First-principles data

- Ni12MnSb3 (P4/mmm): r²SCAN occupation n_3d per Mn atom 5.6, occupied Mn 3d band centre relative to EF -2.82 eV, occupation n_3d per Ni atom 8.9, occupied Ni 3d band centre relative to EF -2.12 eV, occupation n_5s per Sb atom 1.6, occupied Sb 5s band centre relative to EF -11.10 eV